HSE06 on r2SCAN geometries predicts that an H atom (neighbours Zn at 1.68 Å (which has 3 O), Ga at 1.90 Å (4 O), Zn at 2.22 Å (4 O); nearest O at 2.42 and 2.46 Å) at an O vacancy with one H 4.0 Å away (charge -1; as H on metal; the missing O was bonded to 2 Ga and 2 Zn; the metals nearest to the vacant site are Ga at 1.3 Å, Zn at 1.8 Å, Zn at 2.0 Å, Zn at 3.1 Å and Ga at 3.6 Å) in amorphous phase of In-Ga-Zn-O with 1:3:6 cation stoichiometry (remark: such values missed their lab check, which had only other elements; a learned potential made the glass; metals trap two of the electrons, and in HSE06 such forms are almost never as stable as charge +1; includes a lasting rearrangement of the glass) has a C_Q (e²qQ/h) of ²H of 0.043 MHz and an EFG asymmetry parameter η of 0.32.
DFT-HSE06 gives Sc on Al's site next to interstitial H in wurtzite AlN in P63mc (charge 0, spin 1/2, about Cs symmetry, nucleus: H with 2 Al at 2.01 Å, 1 Sc at 2.03 Å and 3 N at 2.09 to 2.15 Å, part of the defect and with the most spin) (remark: this charge is never the stable one) a ¹H isotropic hyperfine coupling constant of 1089 MHz, a ¹H anisotropic hyperfine constant b (A∥ = a + 2b) of 2.36 MHz, a N↑ − N↓ in the atom's Voronoi cell of 0.526 electrons, a l = 0 projected spin population in the atom's PAW sphere of 0.285 electrons and a site-projected net spin of p character (PAW sphere) of 0.002 electrons.
r2SCAN-D4//ωB97X-D3(BJ) gives the homogeneous gas reaction MoBr4 + SiF2 → Mo(SiBrF2)Br3 (bond insertion) (remark: the same calculation in ωB97M-V missed its lab check on activation energies; a lower saddle may exist) an enthalpy of the transition state at 298 K relative to the separated reactants for step 2 of 2 on the triplet pathway of -80.4 kJ/mol.
rev-vdW-DF2//r2SCAN+rVV10 predicts that the reaction N-H* + Hf(NEtMe)4 → N-Hf(NEtMe)3* + HNEtMe (first ligand exchange) on TiN(111) surface with every next-layer N site occupied by NH (cell cross-section 0.93 nm² parallel to the surface) (remark: r2SCAN+rVV10 missed its lab check on barriers; crowded by its periodic images; includes a rearrangement after desorption) has a ΔE‡_overall, largest rise from any state to a subsequent one, desorption step included of 1.15 eV.
DFT-r2SCAN predicts that an O atom (bonded to 3 In and 1 Zn; 3.35 Å from the defect) at an O vacancy (charge +2; the missing O was bonded to 4 In; nearest metals In at 2.0 Å, In at 2.2 Å, In at 2.3 Å, In at 2.3 Å and Ga at 3.4 Å) in amorphous phase of In-Ga-Zn-O with 10:1:1 cation stoichiometry (remark: such values missed their lab check; a learned potential made the glass) has a nuclear quadrupole coupling constant C_Q of ¹⁷O of -1.51 MHz and an EFG asymmetry parameter η of 0.27.
rev-vdW-DF2 predicts that Ir–(cyclic C(CH2CH2)CHCHCHCH) fragment on the Ir(100) surface (remark: an adsorbate's ring lies on the surface, and has nearly left its metal) has a shortest Ir_ads–Ir_surf distance of 2.43 Å, a d_min(C–Ir), adsorbate C to surface Ir of 2.15 Å, an intramolecular Ir–C bond length of the adsorbed species of 2.05 Å and a d_max(C-C) within the adsorbate of 1.54 Å.
HSE06-D3(BJ)//r2SCAN+rVV10 predicts that the etch step (*N)SiF3 + HF(g) + NH3(g) → *NH + NH3(g) + SiF4(g) (HF breaking the last Si-N back bond, with NH3 as the proton's relay; once the site has reacted with 2 HF) on amorphous Si3N4 with NH2 and NH surface densities of 4.3 and 4.3 nm⁻² (scission of the 1.68 Å bond at the Si with starting bonds Si-F 1.57, 1.58, 1.59 Å and Si-N 1.68 Å, in-plane cell area 1.16 nm²) (remark: r2SCAN+rVV10 missed its lab check on barriers; a higher saddle may lie on the way; a lower path may exist; its edge-sharing tetrahedra may be unusually reactive; one patch of a glass that a learned potential made; one site of one small amorphous model; the reference surface relaxed to a lower form; the surface is metastable, as it has a lower form) has a barrier height ΔE‡ above the adsorbed pre-reaction complex of 2.51 eV, a barrier height relative to the separated reactants of 1.04 eV and a ΔE‡_rev (adsorbed products → TS) of 3.04 eV.
DFT-r2SCAN predicts that K_{Al} in cubic IrAl in Pm-3m, cubic has a partial charge on potassium from Bader analysis of 0.51 e, a K magnetic moment of 0 μB, an Ω_rel of 10.3 Å3, a minimum K-Ir distance of 2.73 Å and a minimum K-Al distance of 3.00 Å.
LDA on r2SCAN+rVV10 geometries gives a shorted FeCAP made of (001)-oriented Pca21 Hf0.5Zr0.5O2 and (111)-oriented, tantalum-terminated TaN electrodes (8 cation planes thick, ordered alloy, rock-salt TaN strained to fit the film, abrupt single-domain model, polarization counted from cubic fluorite, with 1 O added for each outermost cation at its top interface) (remark: not checked against measurements; an electrode reconstructed; such voltages were far off in lab checks, mostly with the wrong sign) a built-in bias from the top-minus-bottom electron barrier difference at zero electric displacement of -0.45 V.
PBEsol ΔSCF on HSE06 geometries predicts that a Hf atom (bonded to 6 O at 2.08 to 2.19 Å; 2.2 Å from the defect's centre; 3.5 Å into the orthorhombic Hf0.5Zr0.5O2 from the interface) at an O vacancy (charge +1; spin moment 1 μB; 4.5 Å into the orthorhombic Hf0.5Zr0.5O2 from the interface) in a stack of orthorhombic Hf0.5Zr0.5O2(100) on amorphous SiO2 (remark: atoms' shifts narrowly missed their lab check; one small model of the interface; the alloy is an ordered stand-in; the frozen core made Hf's shifts 21% too large in test molecules) has a Hf 4f initial-state shift referenced to the same atom without the defect of 0.25 eV.
PBEsol (partly with r2SCAN force constants) + T-matrix and Boltzmann transport predicts that P_{Al} in zinc-blende AlSb (q = +1, S = 1/2, n_def = 1 × 10²⁰ cm⁻³, no scattering by free electrons or holes) (remark: the same calculation in r2SCAN missed its lab check on dopants that give free carriers; leaves out scattering by the defect's spin or reorientation; from a small supercell, whose images affect the defect strongly) has a κ_L (300 K, defect mass perturbation only) of 40.6 W/mK.
r2SCAN+rVV10//rev-vdW-DF2 predicts that the ligand dissociation Co(acac)* → Co* + acac* on the Co/Si termination of CoSi2(110) (acac: acetylacetonate) (remark: the same calculation in rev-vdW-DF2 missed its lab check; the barrier may be too low, as DFT didn't follow the whole path) has an activation energy from the adsorbed reactant of 0.72 eV.
CCSD(T)//ωB97X-D3(BJ) predicts that gaseous AsMe2(OiPr) (name: isopropoxydimethylarsine) (remark: not checked against measurements) has an IE_v of 8.79 eV and an adiabatic ionization energy of 8.04 eV.
DFT-r2SCAN gives the (Be_{Ga} + Si_{Ga}) complex in monoclinic Ga2O3 (charge 0, at a 4-fold site of Ga, C1 symmetry, atom: the defect's Be, with 4 O as neighbours) a highest single-atom vibrational wavenumber with all other atoms frozen of 637 1/cm, an Einstein wavenumber along the intermediate principal axis (all other atoms fixed) of 570 1/cm and a single-atom vibrational frequency in the softest direction with all other atoms frozen of 487 1/cm.
ωB97M-V/C-PCM//B3LYP-D4 gives the aqueous cleavage of the Si-Ge bond of SiH2(GeH3)-GeH3 (a cluster model of SiGe) by OH⁻ (4 further explicit waters, etchant at 1 mol/L, an alternative to the lowest path found, direct path with no adduct) (remark: this method missed its lab check; ωB97M-V's barriers for Ge and SiGe are far above those from measured etch rates) a largest free energy barrier at 25 °C measured from the reactants or any preceding minimum of 54.8 kJ/mol.
r2SCAN with HSE06 band edges predicts that Fe_{Si} in zircon-type HfSiO4 (remark: less sure for a partly filled d or f shell; the host's gap may be too narrow; this method missed its lab check) has a (−/2−) defect level above the top of the valence band of 5.34 eV and a (−/2−) defect level below the bottom of the conduction band of 1.91 eV.
r2SCAN+rVV10 predicts that the band of the O-H stretch of hydrogen-bonded OH bonded to Ge (the higher in wavenumber of 2 such; one mode per cell) at the reacting site before the step Ge-O-H* + Hf(NMe2)4 → Ge-O-Hf(NMe2)3* + HNMe2 (earlier: GeCl4 binds at O-H and loses Cl as HCl, then H2O replaces the grafted group's Cl with OH, releasing HCl (three times)) on (101) surface of α-cristobalite SiO2 with 4.9 Q³ silanols/nm² (cell covering 1.6 square nanometres) has a ⟨d⟩ of the stretching bonds of 0.978 Å, a Cartesian force constant of the bonded pair projected onto the bond axis of 42.7 eV/Å² and a hydrogen-bonding distance r(H···O) of 1.90 Å.
LAK on r2SCAN geometries gives an O atom (bonded to 2 In and 1 Ga; 3.98 Å from the defect) at an O vacancy (charge +2; the missing O was bonded to 2 In and 1 Ga; nearest metals In at 2.0 Å, In at 2.1 Å, Ga at 2.4 Å, In at 2.9 Å and Ga at 3.4 Å) in non-crystalline In-Ga oxide of metal composition In:Ga = 2:1 (remark: such values missed their lab check; a learned potential made the glass; includes a lasting rearrangement of the glass) a nuclear quadrupole coupling constant C_Q of ¹⁷O of 5.65 MHz.
r2SCAN+rVV10 gives MgCp2 adsorbed on bare GaN(10-10) (non-dissociative adsorption, θ = 1.01 nm⁻²) (remark: partly dissociated, with a bond stretched by over 18%) a surface preparation energy (distortion to the adsorption geometry) of 1.08 eV, an E(adsorbate in adsorbed geometry) − E(relaxed free adsorbate) of 3.00 eV, an E_int between the deformed adsorbate and surface of -7.09 eV and a non-local dispersion part of the adsorption energy of -0.79 eV.
optB86b-vdW on r2SCAN geometries gives Sb on Nb's site in NbN in P-6m2 (rich limits set by the pure elements or spontaneous vacancies, ignoring other compounds) (remark: not checked against measurements) a heat of solution of bulk antimony at the Nb-rich limit of 5.46 eV and a heat of solution of bulk antimony at the N-rich limit of 2.79 eV.
RPBE on rescaled r2SCAN geometries predicts that a freestanding [2-1-10]-oriented nanowire, 0.66 nm in diameter, of trigonal Ni2Al3 in P-3m1, trigonal (wire stoichiometry Al6Ni4, 10 atoms in the 1D unit cell) (remark: this method missed its lab check on elements' work functions) has a work function Φ of 4.17 eV.
DFT-r2SCAN gives O_i point defect near the interface of a-ZrO2 on a-Al2O3 (d = 0.2 Å from interface 2 (a-Al2O3 side), Al_1O_1Zr_2 neighbour shell at q = 0, Al_1Zr_2 at q = -2) (remark: one site in one model; not converged with the cell's size; the same calculation in HSE06 missed its lab check) a spacing of the (q/q−1) and (q+1/q) charge transition levels, U_eff = ε(q/q−1) − ε(q+1/q), at q = -1 of -0.28 eV.
r2SCAN ΔSCF gives a Zn atom (neighbours O at 1.93, 1.94, 2.01 and 2.05 Å; nearest metal Zn at 2.85 Å; 2.39 Å from the defect) at interstitial H (charge +1; as a hydroxyl; nearest metals Zn at 2.4 Å, Zn at 2.4 Å, Zn at 2.5 Å, Zn at 2.6 Å and In at 2.8 Å) in non-crystalline In-Zn oxide of metal composition In:Zn = 1:2 (remark: not checked against measurements; a learned potential made the glass; without the cell's charged background, about 0.2 eV higher per unit of positive charge) a Zn 2p chemical shift in binding energy, referenced to the average of all Zn sites in the defect-free film of 0.35 eV.
ωB97M-V//ωB97X-D3(BJ) gives the gas-phase dissociative electron attachment e⁻ + Ni(OH)(hfac) → Ni(OH)⁻ + hfac (hfac: hexafluoroacetylacetonato) (remark: not checked against measurements; a ground state's spin is unsure) a 0 K thermochemical threshold energy of 3.35 eV.